Simulation summary

IrRhCo₂ (P3m1)
functional: revTPSS
mean magnitude of the group velocity on the Fermi surface: 3.533 10⁵ m/s
spin polarisation in the vicinity of the Fermi level: 1.00 %
maximum local spin moment: 1.761 μ_B

Pd₃Sn (P-6m2)
functional: GGA-PBE
mean magnitude of the group velocity on the Fermi surface: 4.040 10⁵ m/s

PtAg₃ (Pm-3m)
functional: AM05
mean magnitude of the group velocity on the Fermi surface: 8.183 10⁵ m/s

CsCl-type lithium auride (Pm-3m)
functional: WC
remark: doubtful
mean magnitude of the group velocity on the Fermi surface: 11.13 10⁵ m/s

NiBN₂ (P-6m2), lattice parameters set to FeBN₂ values
functional: GGA-PBE
remark: doubtful
mean magnitude of the group velocity on the Fermi surface: 3.661 10⁵ m/s

TiVMnFe (P4mm)
functional: GGA-PBEsol
mean magnitude of the group velocity on the Fermi surface: 3.518 10⁵ m/s

NiCu (Cmmm)
functional: GGA-PBEsol
mean magnitude of the group velocity on the Fermi surface: 3.447 10⁵ m/s
E − E(P4/mmm): 17.03 meV per atom

HfMoN₂ (P-6m2)
functional: LDA
remark: doubtful
mean magnitude of the group velocity on the Fermi surface: 2.764 10⁵ m/s

simple cubic arsenic
functional: RPBE+D3
mean magnitude of the group velocity on the Fermi surface: 16.60 10⁵ m/s

YGaN2 (P4/mmm)
functional: LDA (VWN)
mean magnitude of the group velocity on the Fermi surface: 3.335 10⁵ m/s

niobium mononitride (Fm-3m)
functional: PBE+SOC
remark: doubtful
mean magnitude of the group velocity on the Fermi surface: 8.106 10⁵ m/s

CoCuSnBi (P3m1)
functional: GGA-PBE
remark: doubtful
mean magnitude of the group velocity on the Fermi surface: 4.583 10⁵ m/s

AlAu (R-3m)
functional: GGA-PBEsol
remark: doubtful
mean magnitude of the group velocity on the Fermi surface: 10.57 10⁵ m/s

MnCoPtNi (Pmmm)
functional: GGA-PBE
mean magnitude of the group velocity on the Fermi surface: 2.468 10⁵ m/s
maximum local spin moment: 3.217 μ_B
Drude ħω_p (rms average over x, y and z): 5.342 eV
direction-averaged ρλ: 6.941 10⁻¹⁶ Ω m²

zirconium mononitride (P6₃/mmc), ε_biax = +3% in the (0001) plane
functional: GGA-PBEsol
remark: doubtful
mean magnitude of the group velocity on the Fermi surface: 4.541 10⁵ m/s

PdCoOS (R3m), +2% equibiaxial strain in (11-20), other strain components zero
functional: GGA-PBEsol
mean magnitude of the group velocity on the Fermi surface: 2.506 10⁵ m/s
E_strain: 13.88 meV per atom
average in-plane stress (σxx + σyy)/2 (tensile > 0): 8.601 GPa